crystal	space group	case	method	remark	result
ordered Mg0.25Cd0.5Zn0.25Te	I-4, #82	hole-type charge carriers	HSE06 + SOC	-	Seebeck coefficient at 600 K (doping 1e+18 per cm³) 577 μV/K; Seebeck coefficient at 600 K (doping 1e+19 per cm³) 380 μV/K; Seebeck coefficient at 600 K (doping 1e+20 per cm³) 193 μV/K; Seebeck coefficient at 600 K (doping 1e+21 per cm³) 68 μV/K
AsOF3	P1, #1	hole-type charge carriers	HSE06 + SOC	-	Seebeck coefficient at 600 K (doping 1e+18 per cm³) 765 μV/K; Seebeck coefficient at 600 K (doping 1e+19 per cm³) 567 μV/K; Seebeck coefficient at 600 K (doping 1e+20 per cm³) 369 μV/K; Seebeck coefficient at 600 K (doping 1e+21 per cm³) 173 μV/K
BeO	F-43m	holes	r2SCAN + SOC	-	Seebeck coefficient at 600 K (doping 1e+18 per cm³) 788 μV/K; Seebeck coefficient at 600 K (doping 1e+19 per cm³) 590 μV/K; Seebeck coefficient at 600 K (doping 1e+20 per cm³) 392 μV/K; Seebeck coefficient at 600 K (doping 1e+21 per cm³) 202 μV/K
K2NiF4-type Ca2SiO4	-	hole-type charge carriers	r2SCAN + SOC	-	Seebeck coefficient at 600 K (doping 1e+18 per cm³) 731 μV/K; Seebeck coefficient at 600 K (doping 1e+19 per cm³) 533 μV/K; Seebeck coefficient at 600 K (doping 1e+20 per cm³) 337 μV/K; Seebeck coefficient at 600 K (doping 1e+21 per cm³) 157 μV/K
Cu2CdGeTe3S	Cm, #8	electron carriers	HSE06 + SOC	-	Seebeck coefficient at 600 K (doping 1e+18 per cm³) -435 μV/K; Seebeck coefficient at 600 K (doping 1e+19 per cm³) -247 μV/K; Seebeck coefficient at 600 K (doping 1e+20 per cm³) -104 μV/K
LaHO	P4/nmm	electrons	r2SCAN + SOC	-	Seebeck coefficient at 600 K (doping 1e+18 per cm³) -540 μV/K; Seebeck coefficient at 600 K (doping 1e+19 per cm³) -344 μV/K; Seebeck coefficient at 600 K (doping 1e+20 per cm³) -165 μV/K; Seebeck coefficient at 600 K (doping 1e+21 per cm³) -81 μV/K
BiRe2O6	C2/c, #15	electron carriers	HSE06 + SOC	-	Seebeck coefficient at 600 K (doping 1e+18 per cm³) -13 μV/K; Seebeck coefficient at 600 K (doping 1e+19 per cm³) -13 μV/K; Seebeck coefficient at 600 K (doping 1e+20 per cm³) -12 μV/K; Seebeck coefficient at 600 K (doping 1e+21 per cm³) -5 μV/K
LuAuSi	P-6m2, #187	electron carriers	r2SCAN + SOC	The undoped crystal's own electrons and holes change the coefficient by 10 μV/K or more up to 10²¹ per cm³ at 300 K, up to 10²¹ at 600 K and up to 10²¹ at 900 K, and the second set's often at heavier doping and lower temperature too. Those values hang on the overlap, and on giving electrons and holes the same relaxation time. r2SCAN can close a real gap. HSE06 gives these bands no gap	Seebeck coefficient at 600 K (doping 1e+18 per cm³) -18 μV/K; Seebeck coefficient at 600 K (doping 1e+19 per cm³) -18 μV/K; Seebeck coefficient at 600 K (doping 1e+20 per cm³) -20 μV/K; Seebeck coefficient at 600 K (doping 1e+21 per cm³) -31 μV/K
Cs2KAl3F12	R-3m	electrons	r2SCAN + SOC	-	Seebeck coefficient at 600 K (doping 1e+18 per cm³) -494 μV/K; Seebeck coefficient at 600 K (doping 1e+19 per cm³) -298 μV/K; Seebeck coefficient at 600 K (doping 1e+20 per cm³) -123 μV/K
Ca2BiIrO8	Cmmm, #65	electron carriers	HSE06 + SOC	The electrons are so heavy that they may hop rather than move in bands, which the calculation assumes	Seebeck coefficient at 600 K (doping 1e+18 per cm³) -799 μV/K; Seebeck coefficient at 600 K (doping 1e+19 per cm³) -601 μV/K; Seebeck coefficient at 600 K (doping 1e+20 per cm³) -402 μV/K; Seebeck coefficient at 600 K (doping 1e+21 per cm³) -199 μV/K
Te2O3F2	P-1	electrons	r2SCAN + SOC	-	Seebeck coefficient at 600 K (doping 1e+18 per cm³) -674 μV/K; Seebeck coefficient at 600 K (doping 1e+19 per cm³) -476 μV/K; Seebeck coefficient at 600 K (doping 1e+20 per cm³) -283 μV/K; Seebeck coefficient at 600 K (doping 1e+21 per cm³) -116 μV/K
TmAgSn	P6_3mc, #186	electron carriers	r2SCAN + SOC	The undoped crystal's own electrons and holes change the coefficient by 10 μV/K or more up to 10²¹ per cm³ at 300 K, up to 10²¹ at 600 K and up to 10²¹ at 900 K, and the second set's often at heavier doping and lower temperature too. Those values hang on the overlap, and on giving electrons and holes the same relaxation time. r2SCAN can close a real gap. In the DFT code and without spin-orbit coupling, HSE06 gives these bands no gap	Seebeck coefficient at 600 K (doping 1e+18 per cm³) -25 μV/K; Seebeck coefficient at 600 K (doping 1e+19 per cm³) -25 μV/K; Seebeck coefficient at 600 K (doping 1e+20 per cm³) -25 μV/K; Seebeck coefficient at 600 K (doping 1e+21 per cm³) -25 μV/K